DFT results

Q: What does LAK + Boltzmann transport with a constant mean free path give for Y4Rh9Si5 (R-3m) (r2SCAN-relaxed structure) (remark: the same calculation in r2SCAN missed its lab check; so anisotropic that a polycrystal's value can lie far from the mean)?
A: The apparent Hall density at T = 295 K based on the magnitude of the average RH is 1.48 ×10²² cm⁻³ and the Hall mobility per nm of mean free path at 295 K is 2.04 cm² V⁻¹ s⁻¹.

Q: What does PBEsol + Boltzmann transport with a constant mean free path give for LiNi2Si (Fm-3m) (r2SCAN-relaxed structure) (remark: the same calculation in r2SCAN missed its lab check)?
A: The apparent Hall density at T = 295 K based on the magnitude of the average RH is 57.2 ×10²² cm⁻³ and the Hall mobility per nm of mean free path at 295 K is 0.174 cm² V⁻¹ s⁻¹.

Q: What does r2SCAN + spin-orbit coupling + Boltzmann transport with a constant mean free path give for LuPd2Ge (Pnma) (r2SCAN-relaxed structure, c < b < a) (remark: the same calculation in r2SCAN missed its lab check)?
A: The apparent Hall density at T = 295 K based on the magnitude of the average RH is 1.18 ×10²² cm⁻³ and the Hall mobility per nm of mean free path at 295 K is 1.62 cm² V⁻¹ s⁻¹.

Q: What does HSE06 + Boltzmann transport with a constant mean free path give for ZrNi2Al5 (I4/mmm) (r2SCAN-relaxed structure) (remark: the same calculation in r2SCAN missed its lab check; so anisotropic that a polycrystal's value can lie far from the mean)?
A: The apparent Hall density at T = 295 K based on the magnitude of the average RH is 2.73 ×10²² cm⁻³ and the Hall mobility per nm of mean free path at 295 K is 1.38 cm² V⁻¹ s⁻¹.